DFT results

Cu$_3$AsSe$_3$S (space group R3m); HSE06; theoretical E$_{gap}$ 0.00 eV
Zr$_4$CN$_3$ (space group Cmmm); r2SCAN; electron-phonon coupling parameter 0.577; electron MFP at room temperature 6.660 nm
PbCsSb (space group R3m); TASK; theoretical E$_{gap}$ 0.72 eV
SrBa$_5$S$_2$Se$_4$ (space group C2/m); SevenNet-l3i5 (machine-learned potential); enthalpy of formation -2.07 eV/atom